Computed values

crystal & symmetry & system & method & remark & result \\
\hline
HfNbCPb & P-3m1 & - & PET-OMAD-S (machine-learned potential) & - & enthalpy of formation -0.5 eV/atom \\
Ba$_{2}$CrNbO$_{6}$ & Fm-3m & [111] axis strained uniaxially by +1.6% & DFT-HSE06 & not the ground state & computed E$_{gap}$ 3.3 eV \\